Computed values

Cs₂RbFeF₆(1 1 0) surface (space group No. 225), 13.0-Å-thick slab by DFT-LDA (remark: doubtful: it includes the strain energy of another functional's geometry) => surface energy σ 0.37 J/m2
MgScPd₄Sn₂(11-20) surface (space group No. 166), 4.6-Å-thick slab by r2SCAN meta-GGA => surface energy σ 1.04 J/m2
V5MnRu4 (space group P4/mmm), (110) surface, 8.3 Å film by HSE06 hybrid DFT (remark: doubtful: it includes the strain energy of another functional's geometry) => surface energy σ 2.66 J/m2
Ti₂Co(1 0 0) surface (space group No. 139), 11.8-Å-thick slab by BLYP (remark: doubtful: it includes the strain energy of another functional's geometry) => surface energy σ 2.06 J/m2
Ag₂ClF₂(0 0 1) surface (space group No. 70), 4.7-Å-thick slab by r2SCAN+D3(BJ)-ATM => surface energy σ 0.41 J/m2
K₄ZnSb₂(11-20) surface (space group No. 166), 5.9-Å-thick slab by HSE12 (remark: doubtful: it includes the strain energy of another functional's geometry) => surface energy σ 0.21 J/m2
MoNiCu2 (space group P4mm), (110) surface, 7.3 Å film by r2SCAN meta-GGA => surface energy σ 2.27 J/m2
Mg₂LaPt₂(1 0 0) surface (space group No. 139), 6.1-Å-thick slab by r2SCAN meta-GGA => surface energy σ 1.14 J/m2